DFT results

Calculations on an O atom (bonded to 3 Al at 1.73 to 1.87 Å; 4.8 Å from the defect's centre; 4.2 Å into the amorphous Al2O3 from the interface) at an O vacancy (charge 0; 3.1 Å into the amorphous Al2O3 from the interface) in a stack of a-HfO2 on a-Al2O3 with HSE06 ΔSCF (remark: atoms' shifts narrowly missed their lab check; one small model of the interface) yield a core-level O 1s binding-energy shift (relative to the mean line inside the amorphous Al2O3 without the defect) of 0.14 eV.
Calculations on an O atom (of a hydroxyl; neighbours Ga at 1.91 Å (which has 5 O), In at 2.22 Å (5 O), Ga at 2.30 Å (5 O); H at 1.022 Å; 1.02 Å from the defect) at interstitial H (charge +1; as a hydroxyl; nearest metals Ga at 2.3 Å, In at 2.5 Å, In at 2.5 Å, Ga at 2.6 Å and Ga at 2.8 Å) in amorphous 1:4:1 indium-gallium-zinc oxide with r2SCAN ΔSCF (remark: a learned potential made the glass; without the cell's charged background, about 0.2 eV higher per unit of positive charge) yield a core-level O 1s binding-energy shift (relative to its element's mean in the defect-free film) of 1.28 eV.
Calculations on an O atom (bonded to 4 Hf at 2.12 to 2.21 Å; 2.6 Å from the defect's centre; 4.2 Å into the monoclinic HfO2(010) from the electrode's outer plane) at N on O's site (4.5 Å into the monoclinic HfO2(010) from the electrode's outer plane) in a stack of monoclinic HfO2(010) between Mo(110) electrodes with 5.6 more O per nm² with r2SCAN ΔSCF (remark: atoms' shifts narrowly missed their lab check; one small model of the interface) yield a core-level O 1s binding-energy shift (relative to the same atom without the defect) of -0.22 eV.
Calculations on Zn on Cu's site next to a vacancy of Cu in Cu2O in Pn-3m (charge 0, atom: O with 3 Cu at 1.86 to 1.87 Å and 1 Zn at 2.02 Å, 1.6 Å from the defect) with r2SCAN ΔSCF (remark: such values missed their lab check) yield a core-level O 1s binding-energy shift (relative to the perfect crystal) of -0.32 eV, an initial-state part of the O 1s shift (relative to the perfect crystal) of -0.26 eV and a final-state (screening) part of the O 1s shift (relative to the perfect crystal) of -0.06 eV.
Calculations on an O atom (bonded to 4 Zr at 2.15 to 2.33 Å; 2.3 Å from the defect's centre; 5.9 Å into the amorphous ZrO2 from the interface) at an O vacancy (charge 0; 5.7 Å into the amorphous ZrO2 from the interface) in a stack of a-ZrO2 on a-Al2O3 with r2SCAN ΔSCF on HSE06 geometries (remark: atoms' shifts narrowly missed their lab check; one small model of the interface; includes a wider rearrangement of the stack) yield a core-level O 1s binding-energy shift (relative to the same atom without the defect) of 0.02 eV.
Calculations on an O atom (in C3H8O3V; bonded to V; accepting an H bond from O) of the adsorbed product of the step O-VO(OiPr)2* + H2O → O-VO(OH)(OiPr)* + iPrOH (earlier: VO(OiPr)3 binds at O-H and loses OiPr as iPrOH) on α-cristobalite SiO2(101) with 4.9 single silanols per nm² (coverage 0.61 per nm²) with r2SCAN ΔSCF on r2SCAN+rVV10 geometries (remark: not checked against measurements; the product may have lower forms) yield a core-level O 1s binding-energy shift (relative to O bonded to V in gaseous VO(OiPr)3) of 0.51 eV, an initial-state part of the O 1s shift (relative to O bonded to V in gaseous VO(OiPr)3) of 0.99 eV and a final-state (screening) part of the O 1s shift (relative to O bonded to V in gaseous VO(OiPr)3) of -0.48 eV.
Calculations on an O atom (bonded to 1 Si at 1.64 Å and 2 Hf at 2.17 to 2.27 Å; 2.1 Å from the defect's centre; 0.1 Å into the monoclinic HfO2 from the interface) at an O vacancy (charge +2; 0.7 Å into the monoclinic HfO2 from the interface) in a stack of monoclinic HfO2(001) on amorphous SiO2 with HSE06 ΔSCF (remark: atoms' shifts narrowly missed their lab check; one small model of the interface) yield a core-level O 1s binding-energy shift (relative to the same atom without the defect) of 1.39 eV.
Calculations on an O atom (bonded to 1 Al at 1.71 Å and 2 Zn at 1.90 to 1.93 Å; 4.3 Å from the defect's centre; 0.1 Å into the amorphous Al2O3 from the interface) at an O vacancy with 2 N in place of 2 O beside it (charge 0; 1.3 Å into the amorphous Al2O3 from the interface) in a stack of a-Al2O3 on a-InGaZn4O7 with PBEsol ΔSCF on HSE06 geometries (remark: atoms' shifts narrowly missed their lab check; one small model of the interface; includes a wider rearrangement of the stack; atoms move off their sites) yield a core-level O 1s binding-energy shift (relative to the mean line inside the amorphous Al2O3 without the defect) of -1.00 eV, an initial-state part of the O 1s shift (relative to the mean line inside the amorphous Al2O3 without the defect) of -0.38 eV and a final-state (screening) part of the O 1s shift (relative to the mean line inside the amorphous Al2O3 without the defect) of -0.62 eV.
Calculations on an O atom (bonded to 2 Si at 1.61 to 1.65 Å with an angle of 135°; 3.4 Å from the defect's centre; 1.4 Å into the amorphous SiO2 from the interface) at a Ge dangling bond (backed by two Si and one Ge) (charge -1; 0.7 Å into the Si0.25Ge0.75 from the interface) in a stack of SiO2/Si0.25Ge0.75(001) with the substrate at its relaxed lattice constant with HSE06 ΔSCF (remark: atoms' shifts narrowly missed their lab check; one small model of the interface; the alloy is an ordered stand-in) yield a core-level O 1s binding-energy shift (relative to the mean line inside the amorphous SiO2 without the defect) of -1.38 eV.
With r2SCAN ΔSCF, we obtain for Al_Ti–V_O in tetragonal strontium titanate in I4/mcm, no. 140 (charge +1, on the O site with 2 Ti at 1.96 Å and 4 Sr at 2.76 Å, atom: O with 1 Al at 1.78 Å, 1 Ti at 1.93 Å and 4 Sr at 2.75 to 2.80 Å, 1.8 Å from the defect) (remark: such values missed their lab check) a core-level O 1s binding-energy shift (relative to the same site in the perfect crystal) of 0.40 eV, a core-level O 1s binding-energy shift (relative to the mean over O's sites in the perfect crystal) of 0.41 eV, an initial-state part of the O 1s shift (relative to the same site in the perfect crystal) of -0.03 eV and a final-state (screening) part of the O 1s shift (relative to the same site in the perfect crystal) of 0.43 eV.
Calculations on an O atom (neighbours Ga at 1.86 Å (which has 4 O), Ga at 1.92 Å (4 O), In at 2.12 Å (5 O); 2.67 Å from the defect) at an O vacancy holding one H (charge +1; as H on metal; the missing O was bonded to 2 In, 1 Ga and 1 Zn; nearest metals In at 2.0 Å, Zn at 2.1 Å, In at 2.4 Å, Ga at 3.0 Å and Ga at 3.3 Å) in amorphous In-Ga-Zn oxide (In:Ga:Zn = 1:3:2) with LAK ΔSCF on r2SCAN geometries (remark: not checked against measurements; a learned potential made the glass; without the cell's charged background, about 0.2 eV higher per unit of positive charge) yield a core-level O 1s binding-energy shift (relative to its element's mean in the defect-free film) of 0.68 eV.
Calculations on an O atom (bonded to C, and to Mg of the surface; one of 2 alike) of intact adsorbed CoCp(CO)2 on clean MgO(100) (coverage 0.71 per nm²) with HSE06 ΔSCF on r2SCAN+rVV10 geometries (remark: not checked against measurements; less sure, as electrons probably drifted into a level that the hole pulls down) yield a core-level O 1s binding-energy shift (relative to O bonded to C in gaseous CoCp(CO)2) of -0.35 eV.
Calculations on an O atom (bonded to 1 H at 1.01 Å, 1 Zn at 1.99 Å and 2 In at 2.21 to 2.29 Å; bonded to the added H; 4.0 Å into the amorphous In3GaZn2O8 from the interface) at interstitial H (charge +1; 3.2 Å into the amorphous In3GaZn2O8 from the interface) in a stack of amorphous HfO2 on amorphous In3GaZn2O8 with HSE06 ΔSCF (remark: atoms' shifts narrowly missed their lab check; one small model of the interface) yield a core-level O 1s binding-energy shift (relative to the same atom without the defect) of 2.00 eV.
With LAK ΔSCF on r2SCAN geometries, we obtain for an O atom (neighbours Ga at 1.85 Å (which has 3 O), Ga at 1.90 Å (4 O), Ga at 1.90 Å (4 O); 1.91 Å from the defect) at an O vacancy holding one H (charge +1; as H on metal; the missing O was bonded to 3 Ga; nearest metals Ga at 1.8 Å, Ga at 1.9 Å, Ga at 2.5 Å, Zn at 3.4 Å and Zn at 3.6 Å) in amorphous GaZnO_x (Ga/Zn = 1/2) (remark: not checked against measurements; a learned potential made the glass; includes a lasting rearrangement of the glass; without the cell's charged background, about 0.2 eV higher per unit of positive charge) a core-level O 1s binding-energy shift (relative to its element's mean in the defect-free film) of 0.94 eV.
With r2SCAN ΔSCF on HSE06 geometries, we obtain for an O atom (bonded to 1 O at 1.44 Å and 2 Ga at 1.93 to 2.11 Å; 4.2 Å from the defect's centre; 5.7 Å into the amorphous InGaZnO4 from the other interface) at interstitial O (charge 0; 6.2 Å into the amorphous InGaZnO4 from the interface) in a stack of a-SiO2 on a-InGaZnO4 (remark: atoms' shifts narrowly missed their lab check; one small model of the interface; includes a wider rearrangement of the stack; atoms move off their sites) a core-level O 1s binding-energy shift (relative to the same atom without the defect) of 2.46 eV.
Calculations on an O atom (bonded to 3 Hf at 1.98 to 2.20 Å; 2.4 Å from the defect's centre; 2.6 Å into the amorphous HfO2 from the interface) at an O dangling bond (backed by three Hf) (charge -1; 1.6 Å into the amorphous HfO2 from the interface) in a stack of amorphous HfO2 on monolayer WS2 with HSE06 ΔSCF on HSE06+D3(BJ) geometries (remark: atoms' shifts narrowly missed their lab check; one small model of the interface) yield a core-level O 1s binding-energy shift (relative to the same atom without the defect) of -0.22 eV.
With LAK ΔSCF on r2SCAN geometries, we obtain for an O atom (of a hydroxyl; neighbours Ga at 1.87 Å (which has 4 O), Zn at 2.10 Å (4 O); H at 0.961 Å; 0.96 Å from the defect) at interstitial H (charge -1; as a hydroxyl; nearest metals Ga at 2.4 Å, Ga at 2.6 Å, Zn at 2.7 Å, Ga at 2.8 Å and Ga at 2.8 Å) in amorphous GaZnO_x (Ga/Zn = 1/1) (remark: a learned potential made the glass; metals trap two of the electrons; without the cell's charged background, about 0.2 eV higher per unit of positive charge) a core-level O 1s binding-energy shift (relative to its element's mean in the defect-free film) of 1.52 eV.
With PBEsol ΔSCF on r2SCAN geometries, we obtain for N on O's site next to Nb on Zr's site in monoclinic ZrO2 in P21/c (charge 0, on the O site with 4 Zr at 2.15 to 2.27 Å, atom: O with 1 Nb at 1.97 Å and 2 Zr at 2.14 to 2.21 Å, 2.0 Å from the defect) (remark: such values missed their lab check) a core-level O 1s binding-energy shift (relative to the same site in the perfect crystal) of 0.19 eV and a core-level O 1s binding-energy shift (relative to the mean over O's sites in the perfect crystal) of -0.04 eV.
With r2SCAN ΔSCF, we obtain for an O atom (of a hydroxyl; neighbours Ga at 1.97 Å (which has 4 O), In at 2.16 Å (5 O), Zn at 2.35 Å (5 O); H at 0.994 Å; 0.99 Å from the defect) at interstitial H (charge +1; as a hydroxyl; nearest metals Ga at 2.3 Å, In at 2.5 Å, Ga at 2.8 Å, In at 2.9 Å and Zn at 3.0 Å) in amorphous 5:1:3 indium-gallium-zinc oxide (remark: a learned potential made the glass; includes a lasting rearrangement of the glass; without the cell's charged background, about 0.2 eV higher per unit of positive charge) a core-level O 1s binding-energy shift (relative to its element's mean in the defect-free film) of 1.74 eV.
With PBEsol ΔSCF on r2SCAN+rVV10 geometries, we obtain for an O atom (in ClMoO2; bonded to Mo; one of 2 alike) of the adsorbed product of the step Ge-H* + MoO2Cl2 → Ge-MoO2Cl* + HCl on H-terminated Ge(111) (one H per top-layer Ge atom) (coverage 0.80 per nm²) (remark: not checked against measurements; the product may have lower forms; less sure, as electrons probably drifted into a level that the hole pulls down) a core-level O 1s binding-energy shift (relative to O bonded to Mo in gaseous MoO2Cl2) of -3.13 eV.
Calculations on an O atom (in C2H5O; bonded to C, and to Si of the surface) of reacted EtOH (split into C2H5O (on Si) and H (on C)) on adsorbate-free 4H-SiC(11-20) surface (coverage 0.93 per nm²) with r2SCAN ΔSCF on r2SCAN+rVV10 geometries (remark: not checked against measurements; other products may be lower) yield a core-level O 1s binding-energy shift (relative to O bonded to H and C in gaseous EtOH) of -2.26 eV, an initial-state part of the O 1s shift (relative to O bonded to H and C in gaseous EtOH) of 0.30 eV and a final-state (screening) part of the O 1s shift (relative to O bonded to H and C in gaseous EtOH) of -2.56 eV.
Calculations on In_Ga–Zr_Ga in monoclinic gallium oxide (charge +1, on the Ga site with 6 O at 1.94 to 2.07 Å, atom: O with 2 Ga at 1.88 to 2.12 Å, 1 Zr at 2.13 Å and 1 In at 2.23 Å, 2.1 Å from the defect) with HSE06 ΔSCF on r2SCAN geometries (remark: such values missed their lab check) yield a core-level O 1s binding-energy shift (relative to the same site in the perfect crystal) of 0.40 eV and a core-level O 1s binding-energy shift (relative to the mean over O's sites in the perfect crystal) of 0.50 eV.
With r2SCAN ΔSCF, we obtain for an O atom (of a hydroxyl; neighbours In at 2.12 Å (which has 6 O), In at 2.17 Å (5 O); H at 0.970 Å; 0.97 Å from the defect) at interstitial H (charge -1; as a hydroxyl; nearest metals In at 2.6 Å, In at 2.6 Å, Zn at 2.8 Å, In at 2.9 Å and Zn at 3.1 Å) in amorphous 2:1:2 indium-gallium-zinc oxide (remark: a learned potential made the glass; it may ionize in a larger cell; metals trap two of the electrons, and in HSE06 such forms are almost never as stable as charge +1; without the cell's charged background, about 0.2 eV higher per unit of positive charge) a core-level O 1s binding-energy shift (relative to its element's mean in the defect-free film) of 1.38 eV.
Calculations on an O atom (neighbours In at 2.07 Å (which has 6 O), In at 2.14 Å (6 O), In at 2.15 Å (5 O), In at 2.61 Å (7 O); 2.58 Å from the defect) at interstitial H (charge -1; as H on metal; nearest metals In at 1.9 Å, In at 1.9 Å, In at 2.4 Å, In at 3.1 Å and In at 3.2 Å) in amorphous In-Ga oxide (In:Ga = 3:1) with LAK ΔSCF on r2SCAN geometries (remark: not checked against measurements; a learned potential made the glass; usually not the lowest form at this charge; without the cell's charged background, about 0.2 eV higher per unit of positive charge) yield a core-level O 1s binding-energy shift (relative to its element's mean in the defect-free film) of -0.70 eV.
Calculations on an O atom (neighbours Ga at 1.81 Å (which has 4 O), Ga at 1.84 Å (4 O), In at 2.25 Å (6 O)) in amorphous InGaO_x (In/Ga = 1/5) (defect-free, quenched sample 8) with r2SCAN ΔSCF (remark: not checked against measurements; a learned potential made the glass) yield a core-level O 1s binding-energy shift (relative to its element's mean in the defect-free film) of 0.02 eV.
Calculations on F_O–V_O in zircon-type ZrSiO4 (charge +3, atom: O with 2 Si at 1.69 to 1.72 Å and 2 Zr at 2.38 to 2.53 Å, 1.7 Å from the defect) with r2SCAN ΔSCF (remark: such values missed their lab check) yield a core-level O 1s binding-energy shift (relative to the perfect crystal) of 2.91 eV, an initial-state part of the O 1s shift (relative to the perfect crystal) of 2.67 eV and a final-state (screening) part of the O 1s shift (relative to the perfect crystal) of 0.24 eV.
Calculations on an added O atom (bonded to 1 H at 0.96 Å and 1 Si at 1.63 Å with an angle of 115°; 4.0 Å into the amorphous Si4O5N2 from the interface) at a Si dangling bond (backed by two N and one O) with added OH (charge 0; 4.2 Å into the amorphous Si4O5N2 from the interface) in a stack of Si4O5N2 on Si(001) with PBEsol ΔSCF on HSE06 geometries (remark: atoms' shifts narrowly missed their lab check; one small model of the interface) yield a core-level O 1s binding-energy shift (relative to the mean line inside the amorphous Si4O5N2 without the defect) of -0.10 eV, an initial-state part of the O 1s shift (relative to the mean line inside the amorphous Si4O5N2 without the defect) of -0.21 eV and a final-state (screening) part of the O 1s shift (relative to the mean line inside the amorphous Si4O5N2 without the defect) of 0.11 eV.
With PBEsol ΔSCF on HSE06 geometries, we obtain for an O atom (bonded to 2 Hf at 1.90 to 1.94 Å with an angle of 142°; 0.8 Å from the defect's centre; 2.4 Å into the amorphous HfO2 from the interface at the Ga face (0001) of GaN) at an O vacancy (charge 0; 2.5 Å into the amorphous HfO2 from the interface at the Ga face (0001) of GaN) in a stack of HfO2/GaN(0001) interface (remark: atoms' shifts narrowly missed their lab check; one small model of the interface; atoms move off their sites) a core-level O 1s binding-energy shift (relative to the same atom without the defect) of -0.89 eV, an initial-state part of the O 1s shift (relative to the same atom without the defect) of -0.77 eV and a final-state (screening) part of the O 1s shift (relative to the same atom without the defect) of -0.12 eV.
With r2SCAN ΔSCF, we obtain for an O atom (of a hydroxyl; neighbours Ga at 1.93 Å (which has 6 O), In at 2.08 Å (5 O); H at 1.011 Å; 1.01 Å from the defect) at an O vacancy holding two H (charge +2; as one H on metal and a hydroxyl; the missing O was bonded to 2 In and 2 Ga; nearest metals Ga at 1.8 Å, Ga at 1.9 Å, In at 2.7 Å, In at 3.2 Å and Ga at 3.5 Å) in amorphous InGaO_x (In/Ga = 2/1) (remark: a learned potential made the glass; includes a lasting rearrangement of the glass; without the cell's charged background, about 0.2 eV higher per unit of positive charge) a core-level O 1s binding-energy shift (relative to its element's mean in the defect-free film) of 1.31 eV.
Calculations on an O atom (bonded to 1 Ti at 2.04 Å, 2 Hf at 2.12 to 2.20 Å and 1 La at 2.51 Å; bonded to the added La; 2.1 Å into the amorphous HfO2 from the electrode's outer plane) at La on Hf's site (2.7 Å into the amorphous HfO2 from the electrode's outer plane) in a stack of Ti3AlC(001)/a-HfO2/Ti3AlC(001) MIM structure with r2SCAN ΔSCF (remark: atoms' shifts narrowly missed their lab check; one small model of the interface; the stack's own moments are left out; the shift's zero is unsure by a few tenths of an eV) yield a core-level O 1s binding-energy shift (relative to the mean line 3 to 5.5 Å from the metal in the amorphous HfO2 without the defect) of -0.13 eV.
Calculations on Cr_Ti in rutile (titanium dioxide) (charge +2, atom: O with 1 Cr at 1.69 Å and 2 Ti at 2.16 to 2.22 Å, 1.7 Å from the defect) with PBEsol ΔSCF on r2SCAN geometries (remark: such values missed their lab check; less sure, as charge may have moved towards the hole) yield a core-level O 1s binding-energy shift (relative to the perfect crystal) of 0.66 eV.
With HSE06 ΔSCF, we obtain for an O atom (bonded to 1 Fe at 1.81 Å, 1 Al at 1.88 Å and 1 Ga at 2.08 Å; bonded to the added Fe; 0.7 Å into the amorphous InGaZnO4 from the interface) at Fe on Ga's site with added H (charge +1; spin moment 5 μB; 1.6 Å into the amorphous InGaZnO4 from the interface) in a stack of a-Al2O3 on a-InGaZnO4 (remark: atoms' shifts narrowly missed their lab check; one small model of the interface; the mean of any spin-split line) a core-level O 1s binding-energy shift (relative to the same atom without the defect) of 0.15 eV.